With r2SCAN ΔSCF, we obtain for an In atom (with a share of the trapped electrons; neighbours O at 2.15, 2.24, 2.32 and 2.34 Å; nearest metal In at 3.35 Å; 1.91 Å from the defect) at an O vacancy (charge 0; the missing O was bonded to 3 In and 1 Zn; nearest metals In at 1.9 Å, Zn at 2.3 Å, In at 2.4 Å, In at 2.5 Å and Zn at 2.8 Å) in amorphous In-Ga-Zn-O (In:Ga:Zn = 2:1:3) (remark: not checked against measurements; a learned potential made the glass; it may ionize in a larger cell) an In 3d core-level shift (CLS) from the mean In binding energy in the pristine film of -0.70 eV.
With HSE06 ΔSCF on r2SCAN geometries, we obtain for the metal atom (of those within 4 Å) whose 1s level changes most at interstitial H (charge +1) in amorphous indium-zinc oxide (2:1 In:Zn) (remark: not checked against measurements; a learned potential made the glass; without the cell's charged background, about 0.2 eV higher per unit of positive charge; some sites include a lasting rearrangement of the glass) a mean In 3d core-level binding-energy shift over 18 In sites (relative to the In mean in the defect-free film) of 0.11 eV, a minimum In 3d core-level binding-energy shift over 18 In sites (relative to the In mean in the defect-free film) of -0.24 eV, a shift in In 3d core-electron binding energy (ΔCEBE) from the In average of the film without defects, maximum of 18 indium sites of 0.63 eV, an In 3d BE shift vs. the defect-free film's In mean (average of the 11 sites with 5 O as bonded neighbors) of 0.18 eV and an In 3d BE shift vs. the defect-free film's In mean (average of the 6 sites with 6 O as bonded neighbors) of -0.01 eV.